Relaxed structures from a DFT study of these cases:
- the reaction C2H5O* → C2H4O + H* at a full inhibitor layer of ethanol (bound by EtOH → C2H5O* + ½ H2; 5.9 per nm²) on bare Mo(110)
- the reaction C2H5O* → C2H5* + O* at a full inhibitor layer of ethanol (bound by EtOH → C2H5O* + ½ H2; 5.9 per nm²) on bare Mo(110)
- the reaction C2H5O* → C2H4 + OH* at a full inhibitor layer of ethanol (bound by EtOH → C2H5O* + ½ H2; 5.9 per nm²) on bare Mo(110)

They can include metastable forms and reference structures, such as a clean host or a free molecule. Learned potentials proposed many of the starting structures, and made any amorphous part.

A slab (C18H45Mo88O9), relaxed in r2SCAN+rVV10 with the first 44 atoms held:
160
Lattice="12.9631 0 0 -6.1003 11.8623 0 0 0 27.5" pbc="T T F"
Mo 6.482 0 6
Mo 9.15 0.539 6
Mo 11.819 1.078 6
Mo 1.525 1.618 6
Mo 4.194 2.157 6
Mo 6.863 2.696 6
Mo 9.532 3.235 6
Mo -0.762 3.774 6
Mo 1.906 4.314 6
Mo 4.575 4.853 6
Mo 7.244 5.392 6
Mo -3.05 5.931 6
Mo -0.381 6.47 6
Mo 2.288 7.01 6
Mo 4.957 7.549 6
Mo 7.625 8.088 6
Mo -2.669 8.627 6
Mo 0 9.166 6
Mo 2.669 9.706 6
Mo 5.338 10.245 6
Mo -4.957 10.784 6
Mo -2.288 11.323 6
Mo 0 0 8.223
Mo 2.669 0.539 8.223
Mo 5.338 1.078 8.223
Mo 8.007 1.618 8.223
Mo 10.676 2.157 8.223
Mo 0.381 2.696 8.223
Mo 3.05 3.235 8.223
Mo 5.719 3.774 8.223
Mo 8.388 4.314 8.223
Mo -1.906 4.853 8.223
Mo 0.763 5.392 8.223
Mo 3.431 5.931 8.223
Mo 6.1 6.47 8.223
Mo 8.769 7.01 8.223
Mo -1.525 7.549 8.223
Mo 1.144 8.088 8.223
Mo 3.813 8.627 8.223
Mo 6.482 9.166 8.223
Mo -3.813 9.706 8.223
Mo -1.144 10.245 8.223
Mo 1.525 10.784 8.223
Mo 4.194 11.323 8.223
Mo 9.135 0.514 10.425
Mo 1.544 1.605 10.43
Mo 4.19 2.177 10.446
Mo 9.527 3.209 10.437
Mo -0.749 3.78 10.447
Mo -2.68 8.634 10.412
Mo 2.665 9.719 10.43
Mo 6.492 0.005 10.47
Mo 11.816 1.062 10.463
Mo 6.875 2.707 10.473
Mo 1.904 4.312 10.459
Mo 4.579 4.873 10.474
Mo 7.265 5.402 10.471
Mo 9.889 5.927 10.462
Mo -0.386 6.463 10.471
Mo 2.292 7.004 10.474
Mo 4.955 7.556 10.46
Mo 7.621 8.078 10.478
Mo 0.009 9.164 10.466
Mo 5.316 10.236 10.469
Mo -4.984 10.759 10.465
Mo -2.267 11.328 10.471
Mo 10.632 2.094 12.499
Mo 5.716 3.738 12.531
Mo 0.033 0.14 12.612
Mo 2.595 0.499 12.584
Mo 8.002 1.684 12.639
Mo 0.314 2.706 12.623
Mo 3.091 3.227 12.632
Mo -1.939 4.726 12.59
Mo 8.844 7.025 12.567
Mo -1.529 7.505 12.594
Mo 1.188 8.107 12.572
Mo 3.788 8.519 12.622
Mo -3.744 9.778 12.638
Mo -1.219 10.172 12.593
Mo 1.552 10.863 12.628
Mo 4.126 11.202 12.62
Mo 5.381 1.09 12.712
Mo 0.816 5.441 12.721
Mo 3.39 5.809 12.651
Mo 6.078 6.575 12.684
Mo 6.556 9.174 12.746
Mo 8.496 4.318 12.786
O 5.767 10.844 14.014
O 3.6 1.579 14.142
O -0.364 4.268 14.056
O 7.763 5.991 14.101
O 4.438 6.936 14.131
O -0.005 7.183 14.116
O -0.128 11.305 14.067
O 8.042 9.125 14.317
O 8.356 2.889 14.391
H 6.215 4.366 14.759
H 5.554 2.716 14.925
H 5.71 10.99 14.969
H 2.003 1.15 15.335
H -0.378 8.79 15.318
H -4.896 10.941 15.286
C 3.097 1.151 15.419
C 6.202 3.462 15.394
C -0.18 7.72 15.433
C -0.531 4.234 15.477
C 7.912 6.242 15.508
H -2.952 6.654 15.454
C -4.865 9.869 15.527
C -0.068 11.408 15.496
H 3.407 0.113 15.571
H 10.207 1.159 15.644
C 7.614 2.944 15.592
C 4.37 6.815 15.554
H 2.056 11.709 15.569
H -1.349 3.537 15.69
H 9.626 4.956 15.714
H 7.632 7.283 15.68
H -2.739 9.657 15.651
H 1.569 10.029 15.734
H 5.781 0.576 15.764
H -0.839 5.232 15.8
H 3.387 6.414 15.813
H 1.907 7.91 15.835
H 3.897 8.897 15.832
H -0.33 0.994 15.872
H 0.986 2.78 15.863
H 1.572 4.437 15.85
H 5.119 6.084 15.87
H -1.077 7.271 15.873
H 5.616 8.512 15.941
H -0.837 10.757 15.927
H 7.588 1.941 16.035
H 7.209 5.604 16.048
C 9.324 5.975 15.966
C 1.304 11.05 16.011
H 7.213 9.638 16.136
C 0.739 3.8 16.157
C 4.616 8.158 16.198
H 3.398 3.078 16.336
H 8.151 3.586 16.301
H 5.736 3.759 16.337
C 1.021 7.489 16.311
C -3.607 9.547 16.308
H 1.19 6.426 16.483
C 10.659 0.762 16.552
C 3.521 2.022 16.583
C 11.979 0.666 16.677
H -3.617 8.524 16.683
H 4.556 1.853 16.878
H 9.406 6.117 17.048
H 1.336 11.144 17.101
H 0.628 3.837 17.244
H -3.504 10.227 17.159
H 9.986 0.443 17.34
H 0.877 7.98 17.277
H 4.535 8.09 17.286
H 2.885 1.794 17.442
H 12.446 0.27 17.573

A slab (C18H45Mo88O9), relaxed in r2SCAN+rVV10 with the first 44 atoms held:
160
Lattice="12.9631 0 0 -6.1003 11.8623 0 0 0 27.5" pbc="T T F"
Mo 6.482 0 6
Mo 9.15 0.539 6
Mo 11.819 1.078 6
Mo 1.525 1.618 6
Mo 4.194 2.157 6
Mo 6.863 2.696 6
Mo 9.532 3.235 6
Mo -0.762 3.774 6
Mo 1.906 4.314 6
Mo 4.575 4.853 6
Mo 7.244 5.392 6
Mo -3.05 5.931 6
Mo -0.381 6.47 6
Mo 2.288 7.01 6
Mo 4.957 7.549 6
Mo 7.625 8.088 6
Mo -2.669 8.627 6
Mo 0 9.166 6
Mo 2.669 9.706 6
Mo 5.338 10.245 6
Mo -4.957 10.784 6
Mo -2.288 11.323 6
Mo 0 0 8.223
Mo 2.669 0.539 8.223
Mo 5.338 1.078 8.223
Mo 8.007 1.618 8.223
Mo 10.676 2.157 8.223
Mo 0.381 2.696 8.223
Mo 3.05 3.235 8.223
Mo 5.719 3.774 8.223
Mo 8.388 4.314 8.223
Mo -1.906 4.853 8.223
Mo 0.763 5.392 8.223
Mo 3.431 5.931 8.223
Mo 6.1 6.47 8.223
Mo 8.769 7.01 8.223
Mo -1.525 7.549 8.223
Mo 1.144 8.088 8.223
Mo 3.813 8.627 8.223
Mo 6.482 9.166 8.223
Mo -3.813 9.706 8.223
Mo -1.144 10.245 8.223
Mo 1.525 10.784 8.223
Mo 4.194 11.323 8.223
Mo 1.539 1.605 10.436
Mo 4.19 2.174 10.447
Mo 9.541 3.217 10.439
Mo -2.688 8.625 10.422
Mo 2.671 9.716 10.43
Mo 6.492 0.002 10.461
Mo 9.151 0.537 10.451
Mo 11.832 1.062 10.452
Mo 6.864 2.701 10.459
Mo -0.753 3.773 10.451
Mo 1.898 4.309 10.458
Mo 4.575 4.873 10.455
Mo 7.27 5.41 10.464
Mo 9.893 5.93 10.451
Mo -0.393 6.464 10.468
Mo 2.281 7.009 10.473
Mo 4.951 7.548 10.467
Mo 7.615 8.063 10.495
Mo 0.003 9.165 10.468
Mo 5.319 10.236 10.466
Mo -4.986 10.758 10.462
Mo -2.263 11.343 10.466
Mo 5.73 3.74 12.521
Mo 0.037 0.136 12.637
Mo 2.576 0.486 12.59
Mo 7.974 1.661 12.6
Mo 10.585 2.175 12.58
Mo 0.265 2.702 12.621
Mo 3.117 3.224 12.619
Mo -1.899 4.812 12.573
Mo 3.398 5.798 12.634
Mo -1.538 7.501 12.606
Mo 1.192 8.117 12.562
Mo 3.8 8.511 12.644
Mo -3.736 9.776 12.58
Mo -1.207 10.195 12.582
Mo 1.564 10.849 12.631
Mo 4.155 11.201 12.591
Mo 5.408 1.12 12.744
Mo 8.413 4.364 12.703
Mo 0.81 5.424 12.725
Mo 6.044 6.479 12.709
Mo 8.822 7.065 12.674
Mo 6.466 9.174 12.705
O 3.618 1.564 14.073
O -0.366 4.264 14.083
O 7.72 5.926 14.102
O 0.028 7.152 14.09
O 8.127 8.82 14.138
O 5.801 10.859 14.072
O -0.128 11.299 14.087
O 9.11 2.589 14.177
O 4.429 6.852 14.171
H -4.904 10.475 15.333
C -0.181 7.601 15.432
H -0.374 8.675 15.383
C -4.74 9.398 15.448
H -2.612 9.456 15.409
C 5.394 10.975 15.446
H 9.37 1.037 15.472
H 11.845 1.224 15.494
H 2.219 1.427 15.547
C 3.308 1.406 15.46
H 6.987 1.904 15.522
C 9.106 2.098 15.517
C -0.553 4.206 15.496
C 7.782 5.956 15.528
C 4.284 6.433 15.532
H 1.51 9.823 15.545
H 4.296 10.995 15.462
C -0.13 11.216 15.519
H -3.056 6.217 15.605
H -1.42 3.564 15.677
H 9.39 4.547 15.698
H 4.955 5.583 15.695
H 3.262 6.064 15.662
H 3.637 0.411 15.776
H -0.805 5.208 15.847
H -1.096 7.132 15.81
H -0.934 10.541 15.825
H 1.975 11.487 15.845
H 5.735 0.341 15.921
H 0.806 2.616 15.925
H 3.634 3.477 15.9
H 1.553 4.212 15.898
H 7.012 5.272 15.903
H 7.524 6.966 15.852
H 1.896 7.744 15.901
C 9.148 5.556 16.027
H 5.701 10.069 15.97
C 1.205 10.745 16.044
C 12.068 0.344 16.103
H 9.896 2.606 16.082
H 7.415 8.989 16.066
C -3.403 9.153 16.101
H 0.19 0.272 16.197
C 7.766 2.293 16.182
H 5.031 2.458 16.233
C 0.661 3.66 16.198
C 3.942 2.502 16.284
C 0.993 7.309 16.329
H 3.935 8.424 16.265
H 7.554 3.348 16.354
H 1.148 6.238 16.45
H 5.615 7.889 16.389
H -3.255 8.104 16.353
C 4.577 7.567 16.483
H -3.329 9.747 17.017
H 11.637 0.475 17.1
H 7.73 1.768 17.14
H 9.187 5.598 17.119
H 1.151 10.572 17.124
H 3.634 2.418 17.33
H 0.54 3.728 17.283
H 0.826 7.751 17.315
H 4.403 7.253 17.516

A slab (C16H41Mo88O9), relaxed in r2SCAN+rVV10 with the first 44 atoms held:
154
Lattice="12.9631 0 0 -6.1003 11.8623 0 0 0 27.5" pbc="T T F"
Mo 6.482 0 6
Mo 9.15 0.539 6
Mo 11.819 1.078 6
Mo 1.525 1.618 6
Mo 4.194 2.157 6
Mo 6.863 2.696 6
Mo 9.532 3.235 6
Mo -0.762 3.774 6
Mo 1.906 4.314 6
Mo 4.575 4.853 6
Mo 7.244 5.392 6
Mo -3.05 5.931 6
Mo -0.381 6.47 6
Mo 2.288 7.01 6
Mo 4.957 7.549 6
Mo 7.625 8.088 6
Mo -2.669 8.627 6
Mo 0 9.166 6
Mo 2.669 9.706 6
Mo 5.338 10.245 6
Mo -4.957 10.784 6
Mo -2.288 11.323 6
Mo 0 0 8.223
Mo 2.669 0.539 8.223
Mo 5.338 1.078 8.223
Mo 8.007 1.618 8.223
Mo 10.676 2.157 8.223
Mo 0.381 2.696 8.223
Mo 3.05 3.235 8.223
Mo 5.719 3.774 8.223
Mo 8.388 4.314 8.223
Mo -1.906 4.853 8.223
Mo 0.763 5.392 8.223
Mo 3.431 5.931 8.223
Mo 6.1 6.47 8.223
Mo 8.769 7.01 8.223
Mo -1.525 7.549 8.223
Mo 1.144 8.088 8.223
Mo 3.813 8.627 8.223
Mo 6.482 9.166 8.223
Mo -3.813 9.706 8.223
Mo -1.144 10.245 8.223
Mo 1.525 10.784 8.223
Mo 4.194 11.323 8.223
Mo 9.136 0.514 10.427
Mo 1.545 1.605 10.428
Mo 4.19 2.175 10.445
Mo 9.527 3.208 10.436
Mo -0.747 3.78 10.447
Mo -2.679 8.634 10.412
Mo 2.666 9.718 10.429
Mo 6.493 0.004 10.469
Mo 11.815 1.062 10.465
Mo 6.875 2.707 10.472
Mo 1.904 4.311 10.458
Mo 4.579 4.873 10.474
Mo 7.264 5.403 10.469
Mo 9.889 5.929 10.459
Mo -0.385 6.462 10.473
Mo 2.291 7.002 10.477
Mo 4.954 7.557 10.459
Mo 7.621 8.08 10.477
Mo 0.011 9.165 10.468
Mo 5.317 10.237 10.47
Mo -4.983 10.759 10.466
Mo -2.266 11.328 10.473
Mo 10.628 2.094 12.501
Mo 5.716 3.74 12.527
Mo 0.035 0.142 12.612
Mo 2.597 0.497 12.583
Mo 8 1.686 12.638
Mo 0.315 2.705 12.621
Mo 3.088 3.23 12.633
Mo -1.945 4.728 12.584
Mo 8.844 7.024 12.561
Mo -1.53 7.506 12.595
Mo 1.191 8.108 12.57
Mo 3.791 8.521 12.622
Mo -3.742 9.779 12.644
Mo -1.216 10.171 12.597
Mo 1.553 10.865 12.629
Mo 4.123 11.2 12.623
Mo 5.385 1.092 12.714
Mo 0.815 5.441 12.739
Mo 3.386 5.807 12.655
Mo 6.076 6.58 12.684
Mo 6.562 9.175 12.744
Mo 8.494 4.324 12.783
O 5.769 10.85 14.025
O 3.605 1.584 14.133
O -0.379 4.251 14.058
O 7.758 5.997 14.098
O 4.442 6.929 14.132
O 0.007 7.162 14.103
O -0.119 11.306 14.07
O 8.038 9.143 14.328
O 8.362 2.898 14.379
H 6.216 4.353 14.77
H 5.575 2.698 14.948
H 5.782 10.933 14.983
H 2.009 1.153 15.325
H -4.908 10.961 15.297
C 3.101 1.163 15.414
C 6.22 3.452 15.409
H -2.971 6.707 15.449
C -0.16 7.647 15.441
H -0.347 8.723 15.371
C -0.623 4.169 15.466
C 7.902 6.258 15.503
C -4.871 9.887 15.535
C -0.052 11.389 15.501
H 3.422 0.13 15.576
C 7.638 2.948 15.59
H -1.516 3.546 15.599
C 4.388 6.789 15.553
H 2.08 11.677 15.604
H 9.634 5.004 15.711
H 7.605 7.295 15.671
H -2.746 9.68 15.653
H 1.575 9.995 15.703
H 5.806 0.555 15.786
H -0.852 5.175 15.824
H 3.416 6.367 15.817
H 0.686 2.535 15.9
H 1.469 4.119 15.924
H 5.153 6.068 15.855
H -1.059 7.188 15.864
H 1.924 7.83 15.857
H 3.885 8.859 15.857
H -0.825 10.738 15.923
H 7.63 1.946 16.035
H 7.211 5.609 16.047
C 9.318 6.018 15.962
H 5.611 8.498 15.954
C 1.317 11.008 16.013
C 0.557 3.579 16.19
C 4.617 8.128 16.213
H 7.212 9.646 16.15
H 3.403 3.102 16.3
H 8.178 3.599 16.288
C 1.044 7.364 16.299
C -3.611 9.572 16.316
H 5.763 3.746 16.357
H 1.224 6.291 16.38
C 3.514 2.05 16.568
H -3.62 8.551 16.696
H 4.543 1.879 16.882
H 9.397 6.162 17.044
H 1.338 11.063 17.106
H -3.504 10.257 17.162
H 0.408 3.632 17.272
H 0.895 7.773 17.302
H 4.542 8.046 17.3
H 2.862 1.844 17.422

A slab (C18H45Mo88O9), relaxed in r2SCAN+rVV10 with the first 44 atoms held:
160
Lattice="12.9631 0 0 -6.1003 11.8623 0 0 0 27.5" pbc="T T F"
Mo 6.482 0 6
Mo 9.15 0.539 6
Mo 11.819 1.078 6
Mo 1.525 1.618 6
Mo 4.194 2.157 6
Mo 6.863 2.696 6
Mo 9.532 3.235 6
Mo -0.762 3.774 6
Mo 1.906 4.314 6
Mo 4.575 4.853 6
Mo 7.244 5.392 6
Mo -3.05 5.931 6
Mo -0.381 6.47 6
Mo 2.288 7.01 6
Mo 4.957 7.549 6
Mo 7.625 8.088 6
Mo -2.669 8.627 6
Mo 0 9.166 6
Mo 2.669 9.706 6
Mo 5.338 10.245 6
Mo -4.957 10.784 6
Mo -2.288 11.323 6
Mo 0 0 8.223
Mo 2.669 0.539 8.223
Mo 5.338 1.078 8.223
Mo 8.007 1.618 8.223
Mo 10.676 2.157 8.223
Mo 0.381 2.696 8.223
Mo 3.05 3.235 8.223
Mo 5.719 3.774 8.223
Mo 8.388 4.314 8.223
Mo -1.906 4.853 8.223
Mo 0.763 5.392 8.223
Mo 3.431 5.931 8.223
Mo 6.1 6.47 8.223
Mo 8.769 7.01 8.223
Mo -1.525 7.549 8.223
Mo 1.144 8.088 8.223
Mo 3.813 8.627 8.223
Mo 6.482 9.166 8.223
Mo -3.813 9.706 8.223
Mo -1.144 10.245 8.223
Mo 1.525 10.784 8.223
Mo 4.194 11.323 8.223
Mo 1.536 1.6 10.44
Mo 4.185 2.168 10.447
Mo -0.751 3.779 10.445
Mo 7.261 5.403 10.438
Mo -2.676 8.634 10.417
Mo 2.683 9.73 10.436
Mo -4.974 10.768 10.447
Mo 9.152 0.532 10.467
Mo 11.823 1.061 10.458
Mo 6.864 2.699 10.456
Mo 9.536 3.218 10.455
Mo 1.902 4.311 10.459
Mo 4.577 4.872 10.453
Mo 9.894 5.938 10.455
Mo -0.379 6.466 10.466
Mo 2.288 7.007 10.481
Mo 4.945 7.553 10.458
Mo 7.61 8.084 10.497
Mo 0.016 9.169 10.474
Mo 5.33 10.252 10.481
Mo -2.269 11.332 10.478
Mo 0.39 11.86 10.46
Mo 5.742 3.753 12.525
Mo 2.552 0.468 12.593
Mo 7.948 1.653 12.602
Mo 10.566 2.206 12.573
Mo 0.269 2.712 12.605
Mo 3.122 3.238 12.612
Mo -1.863 4.818 12.563
Mo 3.42 5.822 12.617
Mo 8.889 7.018 12.6
Mo -1.519 7.513 12.609
Mo 1.207 8.128 12.566
Mo 3.864 8.594 12.64
Mo 6.564 9.147 12.604
Mo -3.753 9.768 12.632
Mo -1.215 10.193 12.584
Mo -0.006 0.142 12.654
Mo 5.391 1.13 12.738
Mo 8.383 4.368 12.728
Mo 0.821 5.436 12.738
Mo 6.13 6.406 12.7
Mo 1.566 10.854 12.655
Mo 4.169 11.206 12.685
O 3.583 1.579 14.066
O 9.035 2.67 14.139
O -0.356 4.265 14.083
O 7.77 6.012 14.128
O 4.481 6.947 14.077
O 0.03 7.175 14.103
O -0.152 11.311 14.078
O 7.974 9.09 14.255
O 5.652 11.391 14.29
H -4.825 10.91 15.192
H 11.354 1.297 15.268
C 3.21 1.506 15.446
C -0.166 7.645 15.442
H -0.347 8.72 15.38
C 11.745 0.292 15.486
H 2.12 1.57 15.476
H 6.828 2.019 15.461
C 8.941 2.285 15.512
C -0.618 4.242 15.486
C 7.814 6.186 15.545
C 4.359 6.689 15.481
C -4.904 9.846 15.461
C -0.248 11.268 15.511
H 9.188 1.223 15.561
H -1.528 3.65 15.629
H -3.042 6.532 15.644
H 5.064 5.893 15.737
H 3.352 6.301 15.66
H -2.813 9.441 15.653
H 1.457 9.962 15.677
H -0.182 0.433 15.82
H 3.489 0.521 15.832
H 3.613 3.587 15.776
H 9.46 4.843 15.828
H -0.834 5.264 15.803
H -1.082 7.191 15.833
H 7.538 7.223 15.754
H -1.048 10.572 15.779
H 5.555 0.396 15.861
H 1.906 7.828 15.937
H 3.919 8.735 15.95
H 1.464 4.119 15.989
H 7.053 5.532 15.985
H 7.13 9.713 16.027
H 1.804 11.658 15.973
C 7.568 2.535 16.077
H 0.598 2.58 16.067
H 9.703 2.83 16.083
H 7.316 3.595 16.061
C 9.181 5.863 16.089
H 5.626 8.319 16.06
C 1.067 10.874 16.134
C 3.841 2.625 16.243
H 3.871 11.161 16.183
H 4.926 2.527 16.283
C 0.521 3.647 16.271
C 1.011 7.349 16.334
C 4.617 7.952 16.259
C -3.702 9.443 16.291
H 1.195 6.276 16.403
C 4.84 11.474 16.574
H -3.813 8.449 16.723
H 5.35 10.587 16.949
H 7.508 2.171 17.107
H -3.554 10.157 17.106
H 9.198 5.97 17.177
H 0.95 10.716 17.21
H 3.451 2.625 17.265
H 0.355 3.788 17.343
H 0.824 7.738 17.338
H 4.506 7.781 17.333
H 10.778 0.296 17.413
